- Al1 Ca2 Cl1 O3 (P4/nmm): r2SCAN+U, scaled to measurement Mn²⁺ emission energy (r2SCAN+U) 1.74 eV
- B1 Br1 Mg2 N2 (C2/c): r2SCAN+U, scaled to measurement Mn²⁺ emission energy (r2SCAN+U) 2.04 eV
- Cd2 O4 Ti1 (Fd-3m): r2SCAN+U, scaled to measurement Mn²⁺ emission energy (r2SCAN+U) 1.78 eV
- Ca2 Ga2 O5 (Ima2): r2SCAN+U, scaled to measurement Mn²⁺ emission energy (r2SCAN+U) 1.86 eV